Crystal  Space group  Case  Method  Remark  Result
Mg4CuTl  I422  -  PET-OMat-S (machine-learned potential)  -  cell volume per atom 21.4 A^3/atom
MnPd5P  P4/mmm  -  r2SCAN  -  lowest optical-branch frequency at the BZ center (negative for an imaginary mode) 85.41 1/cm
NaLiSnF6  P312  on the lattice of NaLiTiF6  r2SCAN  without LO-TO splitting  highest optical phonon frequency at Γ 593 1/cm
ZrTaV4  F-43m  -  r2SCAN  -  electronic DOS in a window of about ±0.2 eV centered on the Fermi energy 1.832 states/eV per atom; direction-averaged ωp 3.547 eV; mean ρ0 × λ over crystal directions 7.876 10⁻¹⁶ Ω m²